LaYbSe2S in Cmc21, under uniaxial strain of +2.25% in the [010] direction by DFT (PBEsol) → conduction-band effective mass 0.55 m₀
C2Br3N in Cmc21, at 3 GPa by r2SCAN+D3(BJ) → conduction-band effective mass 0.96 m₀
YLiO2 in P63/mmc by DFT-LDA → conduction-band effective mass 0.50 m₀
PdPtSe2O6 in P-1, -3% uniaxial strain along [001] by rMGGAC → conduction-band effective mass 1.59 m₀
PbS in P63mc, biaxially strained by +1% in the (0001) plane by r2SCAN-L → conduction-band effective mass 0.23 m₀; vs lab value: unstrained PbS (Fm-3m): electron mass 0.1 m_e
InAlPAs in P3m1 by DFT (PBEsol) → conduction-band effective mass 0.10 m₀
C30H18 in P21/c, external pressure of 6 GPa by rVV10 (remark: doubtful: the cell isn't fully relaxed) → conduction-band effective mass 1.38 m₀
Zn2TaN3 in C2/m by r2SCAN meta-GGA → conduction-band effective mass 0.65 m₀
Pb2CdI6 in P-31m by r2SCAN+rVV10 (remark: doubtful) → conduction-band effective mass 0.60 m₀
Lu2Ge2O5 in P-3m1, on the lattice of Sc2Ge2O5 by DFT (PBEsol) (remark: doubtful) → conduction-band effective mass 0.36 m₀
WSSe in P-6m2, biaxially strained by -0.5% in the (0001) plane by rev-vdW-DF2 (remark: doubtful) → conduction-band effective mass 0.45 m₀
HfTiFe3Sb2 in R3m by r2SCAN meta-GGA (remark: doubtful) → conduction-band effective mass 3.06 m₀